First-principles data

| Compound | System | Method | Remark | Bader partial charge on the reacting Cl atom in the transition-state structure [e] |
|---|---|---|---|---|
| bare (110) face of tungsten | reaction WCl5 → WCl4* + Cl* at a full inhibitor layer of butanethiol (bound by BuSH → C4H9S* + ½ H2; 6.1 per nm²), 1.48 nm² cell | r2SCAN+rVV10 | the inhibitors move aside, over an unknown barrier | -0.62 |